## Cd3Mg3S4Te2 [P3m1, #156], neutral Cd-site vacancy (next to 3 S and 1 Te), 48-atom host supercell
r²SCAN+D4 results
calculated widest gap in the density of states around EF: 1.023 eV
calculated highest occupied to lowest unoccupied eigenvalue gap: 0.000 eV

## CsHgAlF6 [P312], neutral Cs interstitial, 27-atom cell
PBEsol+SOC results
remark: doubtful: the run may have ended in a false, metastable or unconverged electronic or spin state
total magnetic moment per cell: 0.006 Bohr magnetons
maximum local spin moment: 0.013 Bohr magnetons

## Al5PtCo2Ru2 [P4mm, #99]
r2SCAN results
cell length a: 2.964 Å
lattice parameter c: 14.51 Å

## Zn2MoHf2(100) surface [Cmmm, #65], film thickness 3.6 Å
PBEsol results
surface formation energy: 1.97 J/m2

## HfYSb, (100)-oriented film, film thickness ~8 Å, plane indexed on the ordered lattice, Lu replacing the outermost Y atoms
PBEsol results
mean density of states in a window of roughly ±0.2 eV centred on EF: 1.096 states/eV per atom

## ThRh2B2C [I4/mmm]
r²SCAN+SOC results
remark: doubtful: it includes the strain energy of another functional's geometry
formation energy per atom: -0.76 eV atom⁻¹

## Al2Ca2Se5 [P-3m1, #164], In dopant on an Al site, 1 in every 8 substituted
r²SCAN+D3(BJ) results
ΔE_sub: 0.61 eV

## Mo3TaSe8 [Pm, #6], Bi dopant on a Mo site (site 3 of 3), 1 in every 6 substituted
HSEsol results
mean density of states in a window of roughly ±0.4 eV centred on EF: 0.247 states/eV per atom

## Ni2Pt2TiSi3 [P2]
r2SCAN results
remark: doubtful: the cell and its end members may not have kept one structure
alloy formation enthalpy from the Cmm2 parent compounds Ni4TiSi3 and Pt4TiSi3: 29.24 meV/atom

## Cs2NiPo2 [Immm], (010) surface, 12.6 Å film
vdW-DF-C09 results
remark: doubtful: it includes the strain energy of another functional's geometry
surface formation energy: 0.45 J/m2

## Ga2NiCo2IrFe2 [P-4m2, #115], Pd dopant on a Ni site, 1 in every 4 substituted
PBEsol results
remark: doubtful
total magnetic moment per cell: 35.45 Bohr magnetons

## ordered In0.5Al0.5O [R-3m, #166], Ge dopant on an Al site, 1 in every 7 substituted
PET-OMAD-S (machine-learned potential) results
ΔE_sub: 3.30 eV

## ordered ZnS0.25Se0.75 [P-4m2, #115], Al dopant on a Zn site (next to 4 Se), 1 in every 16 substituted
r2SCAN results
cell length a: 3.982 Å
lattice parameter c: 11.23 Å
⟨d⟩ from the doped site to its 4 NNs: 2.430 Å
relative change in volume per atom: 1.587 %

## ScSe2(001) surface [C2/m, #12], film thickness 15.7 Å
PET-OMat-S (machine-learned potential) results
surface formation energy: 0.27 J/m2

## wurtz-kesterite SnCoLi2S4
HSE12s results
calculated widest gap in the density of states around EF: 3.405 eV
calculated highest occupied to lowest unoccupied eigenvalue gap: 3.405 eV
maximum local spin moment: 2.705 Bohr magnetons
observed: band gap 2.42 eV (monoclinic)

## Bi3La6SbTe2 [C2/m, #12]
r2SCAN results
cell length a: 20.30 Å
cell parameter along the b axis: 4.665 Å
lattice parameter c: 9.313 Å

## Co5W [P-62m, #189]
MACE-MPA-0 (machine-learned potential) results
cell volume per atom: 11.4 Å3/atom

## AlIn6As5Sb2 [P1, #1], neutral In-on-Sb antisite (next to 1 Al and 3 In), 28-atom supercell, referenced to the pure elements
PBEsol results
ΔEf: 1.54 eV

## BaSrNiSbO6 [F-43m]
SCAN results
mean density of states in a window of roughly ±0.4 eV centred on EF: 0.157 states/eV per atom

## Ir7CdV8 [Fmmm, #69], near configuration
PBEsol results
remark: doubtful
pair interaction energy E_int (negative values indicate attraction): -0.050 eV

## Pd2Ge [P31m, #157], As dopant on a Pd site (11-fold site), 1 in every 18 substituted
LDA results
mean density of states in a window of roughly ±0.4 eV centred on EF: 0.245 states/eV per atom

## ordered PdNiGe0.5Si0.5 [P4mm, #99], Fe dopant on a Ni site, 1 in every 8 substituted
MACE-MPA-0 (machine-learned potential) results
ΔE_sub: 0.85 eV

## rutile HfO2(001) surface [P42/mnm, #136], film thickness 9.6 Å
LDA results
CBM depth below vacuum: 2.42 eV
observed: HfO2 (phase not stated): electron affinity 2.7 eV

## TiSb4 [Cmmm]
optB88-vdW results
remark: doubtful: it includes the strain energy of another functional's geometry
formation energy per atom: 0.00 eV atom⁻¹

## Si2CGe [Pmc21], Pb substituting for Si (site 1 of 4), 1 in 16
HSE06 results
remark: doubtful: it includes the strain energy of another functional's geometry
ΔE_sub: 2.28 eV

## Ag8Pt23Ir [P4/mmm, #123]
r2SCAN results
mean density of states in a window of roughly ±0.4 eV centred on EF: 0.800 states/eV per atom

## ordered Rb0.5K0.5C(010) surface [Pnma, #62], film thickness 11.4 Å
LDA results
remark: doubtful: it includes the strain energy of another functional's geometry
surface formation energy: 0.31 J/m2

## ramsdellite TiO2, W dopant on a Ti site, 1 in every 8 substituted
r²SCAN+rVV10 results
total magnetic moment per cell: 1.995 Bohr magnetons

## CeH2P2O6 [P-3m1], sheet, 1 layer
HSE06+D3 results
energy of cleavage: 0.21 J/m2

## TiScBa2O6 [Fm-3m, #225], neutral O-site vacancy, 30-atom host supercell
r2SCAN results
average outward breathing displacement of the defect's nearest neighbours: 0.172 Å
maximum change in position of a host atom: 0.223 Å

## Ir3Cu2 [R-3m]
r2SCAN results
mean density of states in a window of roughly ±0.4 eV centred on EF: 0.854 states/eV per atom

## AuBa2 [I4/mmm, #139]
r2SCAN results
cell length a: 4.062 Å
lattice parameter c: 15.23 Å